When an anatase TiO2 supercell of 8 formula units with 1 Pb and 2 Ta substituting for Ti (lowest arrangement found, stress-free) is calculated with PBEsol (remark: the same calculation in r2SCAN+rVV10 missed its lab check; these methods wrongly put other TiO2 phases below rutile), the energy relative to rutile is -122.5 meV per formula unit.
We ran r2SCAN+rVV10 on the 8-formula-unit anatase TiO2 cell containing 2 Sc_Ti and 2 Cl_O (lowest arrangement found, stress-free) (remark: this method missed its lab check; these methods wrongly put other TiO2 phases below rutile) and found that its energy relative to rutile is 45.7 meV per formula unit.
When an anatase TiO2 supercell of 8 formula units with 1 Y and 1 Ta substituting for Ti (lowest arrangement found, stress-free) is calculated with r2SCAN+rVV10 (remark: this method missed its lab check; these methods wrongly put other TiO2 phases below rutile), the energy relative to rutile is -10.4 meV per formula unit.
We ran r2SCAN+rVV10 on an α-PbO2-type TiO2 supercell (8 formula units) containing 1 Zr on the Ti sublattice (stress-free) (remark: this method missed its lab check; these methods wrongly put other TiO2 phases below rutile; the α-PbO2-type cell's phonons weren't tested) and found that its energy relative to rutile is -47.7 meV per formula unit.
We ran PBEsol on TiO2 in the α-PbO2 structure with 2 Ti replaced by Dy and 1 oxygen vacancy in a cell of 8 formula units (lowest arrangement found, stress-free) (remark: the same calculation in r2SCAN+rVV10 missed its lab check; the α-PbO2-type cell is probably only metastable; the α-PbO2-type cell is partly reconstructed; these methods wrongly put other TiO2 phases below rutile; the α-PbO2-type cell's phonons weren't tested) and found that its energy relative to rutile is -95.8 meV per formula unit.
When brookite TiO2 with 2 Al for Ti and 2 Sb for Ti in 8 formula units (lowest arrangement found, stress-free) is calculated with PBEsol (remark: the same calculation in r2SCAN+rVV10 missed its lab check; these methods wrongly put other TiO2 phases below rutile; the brookite cell's phonons weren't tested), the energy relative to rutile is 69.3 meV per formula unit.
We ran LDA on anatase TiO2 with 1 In for Ti and 1 F for O in 8 formula units (lowest arrangement found, stress-free) (remark: the same calculation in r2SCAN+rVV10 missed its lab check; these methods wrongly put other TiO2 phases below rutile) and found that its energy relative to rutile is 7.8 meV per formula unit.
When the 16-formula-unit anatase TiO2 cell containing 1 Ba_Ti and 2 F_O (lowest arrangement found, stress-free) is calculated with PBEsol (remark: the same calculation in r2SCAN+rVV10 missed its lab check; the rutile cell is partly reconstructed; the rutile cell can't hold a distortion that may lower it; these methods wrongly put other TiO2 phases below rutile), the energy relative to rutile is -161.8 meV per formula unit.